Calculated properties

## diamond cubic Si in Fd-3m, Au on Si's site next to Bi on Si's site, charge +1, spin 3/2, about C3v symmetry, nucleus: Si with 4 Si at 2.34 to 2.36 Å, 3.91 Å from the atom with the most spin, mean of 6 alike
r2SCAN on HSE06 geometries results
remark: the ground state is unsure; the isotropic part lacks core polarization
²⁹Si isotropic hyperfine coupling constant: -4.21 MHz
anisotropic ²⁹Si hyperfine constant b (A∥ = a + 2b): -1.28 MHz

## 4H-SiC in P63mc, interstitial Pt, 4H polytype, charge -1, spin 1/2, about C1 symmetry, nucleus: Si with 4 C at 1.79 to 1.90 Å, 2.75 Å from the atom with the most spin
r2SCAN on HSE06 geometries results
remark: the isotropic part lacks core polarization
²⁹Si isotropic hyperfine coupling constant: -37.4 MHz
anisotropic ²⁹Si hyperfine constant b (A∥ = a + 2b): -0.51 MHz